When Pt3Au [Pm-3m] (on the lattice of Ni3Au) is calculated with EAM (force field), the lowest q = 0 optical phonon frequency ν_opt (minus sign if imaginary) is 130.6 cm-1.